crystal	system	experiment	theory	valence band maximum below the vacuum level [eV]
strontiofluorite (SrF2)	(1 1 1) face, film thickness 13.5 Å	SrF2 (Fm-3m): ionisation energy 10.96 eV (printed as work function, counted from valence band top)	PBEsol+D3(BJ)	7.7